Computed values

GGA-PBEsol run on Cd₄Zn₂Se₅Te (Cm, monoclinic) finished: me* = 0.06 mₑ
GGA-PBEsol run on Na₃AuO (Pm3̄m, cubic) finished: me* = 0.24 mₑ
mBEEF run on NaLi₂YP₂ (P3̄m1, trigonal) finished: me* = 0.49 mₑ
GGA-PBEsol run on Cu₂B₂SSe₃ (C2, monoclinic) finished: me* = 0.43 mₑ
r²SCAN run on half-Heusler ZrIrSb finished: me* = 0.42 mₑ
mTASK run on SnCd₂Zn₃Te₆ (P3m1, trigonal) finished: me* = 0.90 mₑ
r²SCAN run on Ba₃Sc₂Cu₂O₅S₂ (I4/mmm, tetragonal) finished: me* = 0.46 mₑ
SCAN+rVV10 run on TiSi₄C₅ (P3m1, trigonal) finished: me* = 1.03 mₑ